Calculated properties

| compound | space group | case | method | remark | ¹⁷⁷Hf HFC principal value Aii (lowest in magnitude) [MHz] | ¹⁷⁷Hf principal hyperfine coupling constant (middle by magnitude) [MHz] | ¹⁷⁷Hf HFC principal value Aii (greatest in magnitude) [MHz] |
|---|---|---|---|---|---|---|---|
| monoclinic hafnium dioxide | #14 | complex formed by Si on the Hf site and a vacancy on the O sublattice (Si_Hf–V_O), charge +1, spin 1/2, on the O site with 3 Hf at a mean 2.08 Å, about C1 symmetry, nucleus: Hf with 7 O at 2.02 to 2.36 Å, 3.46 Å from the atom with the most spin | HSE06 hybrid DFT | hardly checked against measurements for such a metal; this charge is never the stable one; the orbital term is left out, and may be large; the isotropic part lacks core polarization | 10.7 | 11.1 | 11.8 |